crystal & symmetry & functional & G_iso [GPa] & E (polycrystalline average) [GPa] & Poisson's ratio of a randomly oriented polycrystal & single-crystal elastic constant C11 [GPa] & single-crystal elastic constant C12 [GPa] & single-crystal elastic constant C13 [GPa] \\
\hline
Cs2W3O9(TeO3) & P6_3 & optB88-vdW & 32.3 & 81.9 & 0.269 & 159 & 61.0 & 31.7 \\